ωB97M(2) with measured sublimation enthalpies predicts that the reaction Ru(C6H6)(tmm)(g) + H2(g) → Ru(s) + C6H6(g) + 2 C2H4(g) (tmm: trimethylenemethane) (remark: the same calculation in ωB97M-V missed its lab check) has a reaction enthalpy at 298 K of -0.62 eV.